Computed values

Ga dangling bond back-bonded to three N atoms near the Al2O3/Al0.25Ga0.75N(0001) interface, 0.9 Å into the Al0.25Ga0.75N from interface 1, the Ga face, (0001), of Al0.25Ga0.75N against Al2O3, total charge 0, reaction: Ga• + NH3 → Ga-NH2 + H / r2SCAN+rVV10 (remark: one path at one site in one model; the released atom ends up bonded, not free; not checked against measurements) / energy of the transition state relative to the neutral dangling bond alone and NH3 in the gas: 1.70 eV / energy of the final state relative to the neutral dangling bond alone and NH3 in the gas: 1.32 eV
Si dangling bond backed by two O and one Si near the SiO2/Si(111) interface, 1.4 Å into the amorphous SiO2 from interface 1, total charge 0, reaction: Si• + NH3 → Si-NH2 + H / RPBE (remark: one path at one site in one model; the released atom ends up bonded, not free; an end point may not be fully relaxed; more than one step, with one saddle converged; not checked against measurements) / energy of the transition state relative to the neutral dangling bond alone and NH3 in the gas: 0.72 eV
Si3≡Si• dangling bond near the HfO2/Si(001) interface, 0.7 Å into the Si from interface 2, the lower (001) face of Si against HfO2, total charge 0, reaction: Si• + NH3 → Si-NH2 + H / HISS (remark: one path at one site in one model; the released atom ends up bonded, not free; more than one step, with one saddle converged; not checked against measurements) / energy of the transition state relative to the neutral dangling bond alone and NH3 in the gas: 0.53 eV